Calculated properties

We ran DFT (r2SCAN) on cubic Au4Sn3 (I-43d, no. 220) and found that its interband ε2 at 0.5 eV is 212, its interband ε2 at 0.75 eV is 87, its interband ε2 at 1 eV is 61, its interband ε2 at 1.25 eV is 59, its interband ε2 at 1.5 eV is 47 and its interband ε2 at 2 eV is 24.
We ran DFT (r2SCAN) on rhombohedral CuSiAsS (R3m, no. 160) and found that its electron effective mass for density of states calculations is 0.91 mₑ, its conduction band effective density of states Nc at 300 K is 2.2e+19 cm⁻³, its splitting between the lowest and second-lowest conduction bands is 0.72 eV, its hole eff. mass is 0.58 mₑ, its valence-band density-of-states effective mass is 1.4 mₑ and its effective DOS Nv (T = 300 K) is 4.1e+19 cm⁻³.
When tetragonal CaZn4Sn3 (P4/mmm, no. 123) is calculated with DFT (r2SCAN), the density of states at the Fermi level with spin-orbit coupling is 0.28 per eV per atom.
We ran DFT (r2SCAN) on La3Co (P63/mcm) and found that its La 5d electron count per atom (filled states) is 2.3, its centre of gravity of the occupied La 5d states with respect to the Fermi energy is -1.42 eV, its La 4f electron count per atom (filled states) is 0.1, its centre of gravity of the occupied La 4f states with respect to the Fermi energy is -1.29 eV, its Co 3d electron count per atom (filled states) is 7.9 and its centre of gravity of the occupied Co 3d states with respect to the Fermi energy is -2.01 eV.
When LaIrAs (P63/mmc) is calculated with DFT (r2SCAN), the size of the As NMR quadrupolar coupling CQ is 26.7 MHz and the max. NQR freq. (As) is 13.3 MHz.
We ran DFT (r2SCAN) on tetragonal Y5Rh4Ga (P4/mmm, no. 123) and found that its Ga 4p electron count per atom (filled states) is 2.2 and its centre of gravity of the occupied Ga 4p states with respect to the Fermi energy is -2.04 eV.
When rhombohedral Li2AgScF6 (R3, no. 146) is calculated with DFT (r2SCAN), the average volume per atom is 11.8 Å³/atom.
We ran r²SCAN+rVV10 on orthorhombic Cs2RbBr3 (Immm, no. 71) and found that its average volume per atom is 44.8 Å³/atom.